According to HSE, oxygen vacancy near the a-HfO2/a-In2O3 interface (d = 6.5 Å from interface 1 into a-In2O3, local coordination 4 × In) (remark: one site in one model; one charge is only metastable; the glass itself may hold the carrier; a lower structure may be missing; this method missed its lab check; includes rebonding) has a mass-weighted displacement ΔQ between charge states +2 and 0 of 13.8 amu^½ Å. According to r²SCAN, the V_{O}–N_{O} center in monoclinic gallium(III) oxide (lowest-energy configuration for each charge state) (remark: the supercell may bias an open shell's anisotropy; not checked against measurements) has an algebraically smallest eigenvalue of Pij, the elastic dipole tensor, in the +2 charge state with EF at the valence-band edge (positive if the crystal expands) of 5.0 eV, a median eigenvalue of Pij for q = +2 and EF = Ev (positive = lattice expansion) of 8.0 eV and a highest elastic dipole principal value for the defect with charge +2, Fermi level at the top of the valence band (expansion positive) of 9.4 eV.